compound & case & theory & remark & relative Gibbs energy of the post-reaction complex (25 °C, separated reactants as zero) [kJ/mol] \\
\hline
cleavage of the Ge–O bond by H₃PO₄ in water for the Ge(OH)₂F-OSiH₃ cluster model of oxidized SiGe & microsolvated by 3 extra waters, 1 mol/L etchant, associative route & PBE0-D3(BJ)/SMD//B3LYP-D4 & this method missed its lab check & 18.8 \\
aqueous cleavage of the Si-Si bond of Si(OSiH3)3-SiH3 (a cluster model of silicon under its native oxide) by HF & microsolvated by 3 extra waters, 1 mol/L etchant, associative route & PBE0-D3(BJ)/SMD//B3LYP-D4 & this method missed its lab check & -65.9 \\